First-principles data

At the SCAN+rVV10 level, Bi substituting for Sb in CsSnSb [P3m1] (1 in 9) (remark: doubtful: it includes the strain energy of another functional's geometry) shows an energy of substitution of 0.11 eV. According to PET-OMat-S (machine-learned potential), Re substituting for Cd in chalcopyrite CdGeP2 [I-42d] (1 in 10) has an energy of substitution of 1.84 eV. According to r²SCAN+D3(BJ), N on the C site (N_{C}) in Nb₂CSSe [#156] (1 in 7) has an energy of substitution of -0.86 eV. According to PET-OMAD-S (machine-learned potential), Bi on the Cu site (Bi_{Cu}) in Cu3Au-type PtCu₃ (1 in 24) has an energy of substitution of 0.81 eV. At the r²SCAN+D4 level, Rb on the Sr site (Rb_{Sr}) in Sr₂CaO₃ [#164] (1 in 8) shows an energy of substitution of 5.24 eV. At the SevenNet-l3i5 (machine-learned potential) level, In on the Si site (In_{Si}) in Y₄SiPTe₂ [#10] (1 in 4) shows an energy of substitution of 1.34 eV. At the PBEsol level, Pd on the Au site (Pd_{Au}) in Au₃Cu₂Zn₃ [#189] (1 in 9) shows an energy of substitution of -0.53 eV. At the optB88-vdW level, Te substituting for Se in plumboselite (Pb3SeO5) [Cmc21] (1 in 4) (remark: doubtful: it includes the strain energy of another functional's geometry) shows an energy of substitution of -0.40 eV. According to HSE06, Ca on the Hg site (Ca_{Hg}) in zincblende mercury selenide [#216] (1 in 16) has an energy of substitution of -3.06 eV. At the PBEsol level, Sn on the Ga site (Sn_{Ga}) in Ti₂GaN [#194] (1 in 8) shows an energy of substitution of 0.28 eV. At the r²SCAN+rVV10 level, N on the C site (N_{C}) in Ni₃AuC [#221] (1 in 7) shows an energy of substitution of -0.87 eV. At the rMS-RPBEl level, K on the Sr site (K_{Sr}) (12-fold site) in Sr₃In₁₁ [#12] (1 in 6) (remark: doubtful: it includes the strain energy of another functional's geometry) shows an energy of substitution of 1.12 eV. At the LDA level, Sb on the Se site (Sb_{Se}) (next to 4 Hg) in MgHg₃Se₂Te₂ [#25] (1 in 8) (remark: doubtful: it includes the strain energy of another functional's geometry) shows an energy of substitution of 1.01 eV. According to r2SCAN, P on the N site (P_{N}) (3-fold site) in Hf₃N₂O₃ [#36] (1 in 8) (remark: doubtful) has an energy of substitution of 2.80 eV. At the PET-OMAD-S (machine-learned potential) level, P on the Sn site (P_{Sn}) in romarchite (tin monoxide) (1 in 16) (remark: doubtful: it includes the strain energy of another functional's geometry) shows an energy of substitution of 1.01 eV. At the r2SCAN level, S on the N site (S_{N}) in lithium nitride [#191] (1 in 8) shows an energy of substitution of -1.07 eV. According to HSE06, Se on the B site (Se_{B}) in Sc₃TlB [#166] (1 in 7) (remark: doubtful: it includes the strain energy of another functional's geometry) has an energy of substitution of -2.83 eV. At the PBEsol level, In on the Tl site (In_{Tl}) in Tl₂AlF₅ [#63] (1 in 8) shows an energy of substitution of 0.39 eV. At the SCAN+rVV10 level, Ga substituting for Si in GeSiC [I-4m2] (1 in 10) (remark: doubtful: it includes the strain energy of another functional's geometry) shows an energy of substitution of -0.38 eV. At the r2SCAN level, vanadium on the Sn site in fluorite-type PtSn₂ (1 in 16) (remark: doubtful) shows an energy of substitution of 0.15 eV. At the HSE06 level, C on the N site (C_{N}) (site 2 of 2) in Sc₅ZrN₆ [#12] (1 in 18) shows an energy of substitution of 2.63 eV. At the LDA level, Mo on the W site (Mo_{W}) in V₃W [#123] (1 in 8) (remark: doubtful: it includes the strain energy of another functional's geometry) shows an energy of substitution of -0.10 eV. At the MACE-MPA-0 (machine-learned potential) level, B substituting for P (3-fold site) in Ba3Cu4P4 [P-3m1] (1 in 12) shows an energy of substitution of 3.30 eV. At the HSE06 level, Ba substituting for K in K2LiAlH6 [Fm-3m] (1 in 8) (remark: doubtful: it includes the strain energy of another functional's geometry) shows an energy of substitution of 0.14 eV.